DFT results

Cr2Si4O11 (C2/m) by r2SCAN+U+rVV10 → crystallographic density Dx 2.84 g cm⁻³, E_hull (compound itself excluded from the hull) 164 meV atom⁻¹
chalcopyrite LiInSe2 (I-42d) by HSE06 → calculated E_gap 2.61 eV [measured: LiInSe2 (orthorhombic, Pna21): band gap 2.86 eV (direct)]